Task: estimate the r²SCAN result for β-Sn (I41/amd) (+2.4% uniaxial strain along [001]) (remark: doubtful).
Answer: E(ε) − E(0) 2.862 meV atom⁻¹

Q: What does r2SCAN+SOC give for Nb1 Ta6 W5 (Immm, #71)?
A: The DOS within ~0.4 eV of EF is 0.862 states/eV per atom.